At the DFT (PBEsol) level, HfIr₃WZr [R3m] (remark: doubtful: the cell and its end members may not have kept one structure) shows an enthalpy of mixing ΔH_mix from the F-43m end members HfZrW₄ and HfZrIr₄ of -102.2 meV atom⁻¹.